amorphous oxide of In and Ga in the atomic ratio 1:2, Ga atom (bonded to 5 O at 1.85 to 2.00 Å), melt-quench model no. 1, without defects; LAK on r2SCAN geometries (remark: such values missed their lab check; a learned potential made the glass); ⁷¹Ga quadrupole coupling C_Q (eQV_zz/h) -17.1 MHz
In-Ga-Zn oxide (amorphous, 3:2:1 metal atomic ratio), Ga atom (bonded to 4 O and 1 H; to 5 O without the defect; 1.70 Å from the defect) at an O vacancy holding one H (charge -1; as H on metal; the missing O was bonded to 2 In and 2 Ga; nearest metals Ga at 2.0 Å, In at 2.1 Å, In at 2.2 Å, Ga at 2.2 Å and In at 3.5 Å); r²SCAN (remark: such values missed their lab check; a learned potential made the glass; metals trap two of the electrons, and in HSE06 such forms are almost never as stable as charge +1); ⁷¹Ga quadrupole coupling C_Q (eQV_zz/h) -9.9 MHz; electric field gradient asymmetry parameter 0.60
amorphous In-Ga oxide (In:Ga = 1:5), Ga atom (bonded to 5 O at 1.91 to 1.98 Å), defect-free, quenched sample 1; r2SCAN with semicore states (remark: such values missed their lab check; a learned potential made the glass); ⁷¹Ga quadrupole coupling C_Q (eQV_zz/h) 16.6 MHz
a-InGaZnO4 at a low density of 4.75 g/cm³, Ga atom (bonded to 4 O; 3.31 Å from the defect) at an O vacancy (charge +2; the missing O was bonded to 1 In, 1 Ga and 1 Zn; nearest metals Zn at 2.0 Å, In at 2.3 Å, Ga at 2.9 Å, Zn at 3.2 Å and Ga at 3.3 Å); r²SCAN (remark: such values missed their lab check; a learned potential made the glass); ⁷¹Ga quadrupole coupling C_Q (eQV_zz/h) -24.7 MHz; electric field gradient asymmetry parameter 0.74
amorphous In-Ga-Zn oxide (In:Ga:Zn = 2:2:1), Ga atom (bonded to 4 O at 1.80 to 1.87 Å), defect-free, quenched sample 4; r²SCAN (remark: such values missed their lab check; a learned potential made the glass); ⁷¹Ga quadrupole coupling C_Q (eQV_zz/h) 13.7 MHz; electric field gradient asymmetry parameter 0.31
In-Ga-Zn oxide (amorphous, 1:3:2 metal atomic ratio), Ga atom (bonded to 4 O; 3.64 Å from the defect) at interstitial H (charge -1; as a hydroxyl; nearest metals Ga at 2.5 Å, Zn at 2.5 Å, Ga at 2.6 Å, In at 3.0 Å and Zn at 3.4 Å); LAK on r2SCAN geometries (remark: such values missed their lab check; a learned potential made the glass; metals trap two of the electrons, and in HSE06 such forms are almost never as stable as charge +1); ⁷¹Ga quadrupole coupling C_Q (eQV_zz/h) 15.3 MHz
In-Ga-Zn oxide (amorphous, 4:2:3 metal atomic ratio), Ga atom (bonded to 4 O at 1.81 to 1.92 Å) (the lower in coupling of 2 such), melt-quench model no. 4, without defects; r2SCAN with semicore states (remark: such values missed their lab check; a learned potential made the glass); ⁷¹Ga quadrupole coupling C_Q (eQV_zz/h) 20.1 MHz
Ga2O3 (amorphous), Ga atom (bonded to 4 O; 3.99 Å from the defect) at an O vacancy holding two H (charge +2; as one H on metal and a hydroxyl; the missing O was bonded to 4 Ga; nearest metals Ga at 1.8 Å, Ga at 2.1 Å, Ga at 2.2 Å, Ga at 2.4 Å and Ga at 3.3 Å); r²SCAN (remark: such values missed their lab check; a learned potential made the glass); ⁷¹Ga quadrupole coupling C_Q (eQV_zz/h) -3.7 MHz; electric field gradient asymmetry parameter 0.46
In-Ga-Zn oxide (amorphous, 1:4:1 metal atomic ratio), Ga atom (bonded to 5 O; 3.32 Å from the defect) at interstitial H (charge -1; as a hydroxyl; nearest metals Ga at 2.4 Å, Ga at 2.4 Å, Ga at 2.4 Å, Ga at 2.5 Å and Ga at 2.8 Å); LAK on r2SCAN geometries (remark: such values missed their lab check; a learned potential made the glass; it may ionize in a larger cell; metals trap two of the electrons, and in HSE06 such forms are almost never as stable as charge +1); ⁷¹Ga quadrupole coupling C_Q (eQV_zz/h) 16.3 MHz
In-Ga-Zn oxide (amorphous, 1:2:1 metal atomic ratio), Ga atom (bonded to 5 O; 3.70 Å from the defect) at an O vacancy holding one H (charge -1; as H on metal; the missing O was bonded to 1 Ga and 3 Zn; nearest metals Zn at 1.7 Å, Zn at 1.8 Å, Zn at 2.3 Å, Ga at 2.8 Å and In at 3.5 Å); LAK on r2SCAN geometries (remark: such values missed their lab check; a learned potential made the glass; metals trap two of the electrons, and in HSE06 such forms are almost never as stable as charge +1; the sign means little, as η is near 1); ⁷¹Ga quadrupole coupling C_Q (eQV_zz/h) -9.0 MHz
amorphous oxide of Ga and Zn in the atomic ratio 5:1, Ga atom (bonded to 4 O; 2.32 Å from the defect) at an O vacancy holding one H (charge +1; as H on metal; the missing O was bonded to 3 Ga; nearest metals Ga at 2.0 Å, Ga at 2.4 Å, Ga at 2.5 Å, Ga at 3.1 Å and Zn at 3.5 Å); HSE06 on r2SCAN geometries (remark: such values missed their lab check; a learned potential made the glass); ⁷¹Ga quadrupole coupling C_Q (eQV_zz/h) -31.9 MHz
amorphous In-Ga-Zn oxide (In:Ga:Zn = 2:3:1), Ga atom (bonded to 4 O; 3.31 Å from the defect) at interstitial H (charge -1; as H on metal; nearest metals Ga at 1.6 Å, In at 2.2 Å, Ga at 3.0 Å, Zn at 3.0 Å and Ga at 3.3 Å); r²SCAN (remark: such values missed their lab check; a learned potential made the glass; usually not the lowest form at this charge; includes a lasting rearrangement of the glass); ⁷¹Ga quadrupole coupling C_Q (eQV_zz/h) 13.2 MHz; electric field gradient asymmetry parameter 0.31